Computed values

Formula & Case & Method & Remark & Adsorption energy penalty vs. the clean surface (positive = weaker binding) [eV] \\
\hline
adsorbed MoF$_{5}$ on Mo(110) with preadsorbed B at 23.2 atoms/nm² & in-plane cell area 1.12 nm² & rev-vdW-DF2 & this method missed its lab check on clean surfaces; a ligand has nearly left the adsorbed molecule; an adsorbed state may be short-lived; it may split as it lands & 1.82 \\